Calculated properties

r²SCAN+rVV10 run on halite-type Ga0.75Sc0.25N with gadolinium replacing 8.33% of the host cations, 0 GPa, Ga32Sc12Gd4N48 quasirandom supercell, single configuration (remark: this method missed its lab check) finished: ΔE vs. wurtzite (B4) = 413.2 meV per formula unit
r2SCAN meta-GGA run on zinc blende GaN with B on 25% of the cation sites, stress-free, one quasi-random Ga36B12N48 cell (remark: not checked against measurements) finished: ΔE vs. wurtzite (B4) = 14.2 meV per formula unit
r²SCAN+rVV10 run on GaN:Zn,Si (4.17 and 4.17 cat%, respectively), layered hexagonal structure with the layers fixed flat, 0 GPa, Ga44Zn2Si2N48 quasirandom supercell, single configuration (remark: not checked against measurements) finished: ΔE vs. wurtzite (B4) = 486.5 meV per formula unit
GGA-PBEsol run on Mg-doped ZnO in the planar-constrained layered hexagonal phase (50% cation substitution, dopants sequentially filling neighboring (0001) planes), unstrained Zn24Mg24O48 supercell (remark: not checked against measurements) finished: ΔE vs. wurtzite (B4) = 13.9 meV per formula unit
HSE06 on r²SCAN+rVV10 geometries run on halite-type Al0.83Sc0.17N with gadolinium replacing 4.17% of the host cations, 0 GPa, Al38Sc8Gd2N48 quasirandom supercell, single configuration (remark: the same calculation in r2SCAN+rVV10 missed its lab check) finished: ΔE vs. wurtzite (B4) = 271.7 meV per formula unit
r2SCAN meta-GGA run on zb-AlN:Mg,Hf with Mg on 25% and Hf on 25% of cation sites, 0 GPa, Al24Mg12Hf12N48 quasirandom supercell, single configuration (remark: not checked against measurements) finished: ΔE vs. wurtzite (B4) = 91.5 meV per formula unit
r2SCAN meta-GGA run on nonpolar layered hexagonal AlN in which the layers are held flat, zinc substitutes for 12.5% of the cations and 4.17% of the nitrogen sites are left empty to compensate, 0 GPa, Al42Zn6N46 quasirandom supercell, single configuration (remark: not checked against measurements) finished: ΔE vs. wurtzite (B4) = 207.7 meV per formula unit
HSE06 on r²SCAN+rVV10 geometries run on rock salt GaN with Ca on 33.3% of the cation sites and Ta on 16.7% of the cation sites, stress-free, one quasi-random Ga24Ca16Ta8N48 cell (remark: the same calculation in r2SCAN+rVV10 missed its lab check) finished: ΔE vs. wurtzite (B4) = 148.7 meV per formula unit